Calculated properties

rhombohedral Zn$_{2}$GeO$_{4}$, In substituting for Zn (site 1 of 2), 1 in 12
functional: optB88-vdW
remark: doubtful: it includes the strain energy of another functional's geometry
ΔE$_{sub}$: 1.32 eV

Zr$_{8}$Al$_{2}$C$_{3}$N$_{3}$ (P$\bar{3}$m1, #164)
functional: DFT-r2SCAN
cell parameter a: 3.299 Å
lattice parameter c: 25.04 Å

Na$_{3}$LiCa$_{4}$Tl$_{4}$Sn$_{4}$ (P$\bar{4}$3m, #215)
functional: r²SCAN+D3(BJ)-ATM
remark: doubtful: the k-mesh, or the interpolation on it, may be too coarse
enthalpy of mixing ΔH$_{mix}$ from the F$\bar{4}$3m end members NaCaTlSn and LiCaTlSn: -2.697 meV/atom

BaCuSn (C2/m)
functional: DFT-r2SCAN
electronic DOS in a window of about ±0.2 eV centered on the Fermi energy: 0.577 states/eV per atom

ZrMoO$_{5}$ (C2/c, #15), N substituting for O (site 2 of 3), 5% N
functional: DFT (LDA)
calculated largest energy gap near the Fermi level: 1.842 eV
calculated electronic gap between occupied and empty levels: 0.401 eV

D019 MoCo3 (P63/mmc), Bi substituting for Co, 1 in 18
functional: HISS
electronic DOS in a window of about ±0.4 eV centered on the Fermi energy: 0.365 states/eV per atom
spin polarization ratio near the Fermi energy: 17.25 %
net spin magnetisation per cell: 32.37 μ_B
maximum atom-resolved spin moment: 2.197 μ_B

MgHgZn$_{2}$S$_{4}$ (R3m, #160)
functional: DFT-r2SCAN
cell parameter a: 3.940 Å
lattice parameter c: 38.99 Å

LaYSeS (R3m, #160)
functional: MS-PBEl
electronic DOS in a window of about ±0.4 eV centered on the Fermi energy: 0.436 states/eV per atom

Nb$_{2}$Mo$_{3}$S$_{7}$Se$_{3}$ (Cm, #8), neutral S on the Mo site (next to 4 S and 2 Se), 45-atom cell, from the pure elements
functional: MACE-MPA-0 (machine-learned potential)
remark: doubtful: it includes the strain energy of another functional's geometry
E$_{form}$: 4.64 eV

Ca$_{3}$ZnAl$_{3}$Ge$_{2}$ (P$\bar{6}$2m, #189), (10$\bar{1}$0) surface plane, 18.1 Å film
functional: r²SCAN+SOC
calculated band gap E$_{g}$: 0.00 eV

B5P2As2Sb (R3m), neutral As vacancy (site 1 of 2), 30-atom cell
functional: WC
remark: doubtful: the moment doesn't fit the electron count, so bands are partly filled on this k-mesh
net spin magnetisation per cell: 0.862 μ_B
maximum atom-resolved spin moment: 0.046 μ_B

TaWMo2Se8 (Imm2), In substituting for Mo, 1 in 4
functional: r²SCAN+D3(BJ)+SOC
remark: doubtful: it includes the strain energy of another functional's geometry
ΔE$_{sub}$: 4.18 eV